Computed values

crystal & symmetry & case & theory & calculated band-gap energy [eV] \\
\hline
Fe2CoNi & Cm & - & WC & 0.0 \\
Sn$_2$KCl$_5$ & I4/mcm, No. 140 & - & HSE06@PBE & 3.8 \\
VOF$_3$ & Pnc2, No. 30 & - & HSEsol & 3.5 \\
GaSrGeH & P3m1, No. 156 & - & WC & 0.3 \\
ZnHgCdSe$_3$ & Cm, No. 8 & - & HSE06@PBE & 0.9 \\
Ga5AlN6 & R3 & - & DFT (LDA) & 2.1 \\
Hf$_2$GeSn & P3m1, No. 156 & - & revTPSS & 0.0 \\
AlGaIn₂N₄ & I4̄ & - & r2SCAN+rVV10 & 1.4 \\
LuH$_3$O$_3$ & P6$_3$, No. 173 & -3% biaxial strain in the (11-20) plane & DFT-PBEsol & 3.9 \\
GeSe & - & atomically thin sheet & rev-vdW-DF2 & 1.2 \\
Mo4S3Se4Te & Pm & - & PBE+D3(BJ) & 0.5 \\
SnGeO2 & Cm & - & DFT (LDA) & 1.4 \\
CoNiSi4 & R-3m & +1% uniaxial strain along [11-20] & DFT (LDA) & 0.0 \\
neodymium cuprate (Nd₂CuO₄) & I4/mmm, No. 139 & +4.5% uniaxial deformation along [100] & DFT-PBEsol & 0.0 \\
Ti$_3$LiS$_6$ & P$\bar{3}$m1, No. 164 & on the lattice of LiMo3S6 & PBE+D3(BJ) & 0.0 \\
V$_2$S$_3$Se & P3m1, No. 156 & - & DFT-PBE & 0.0 \\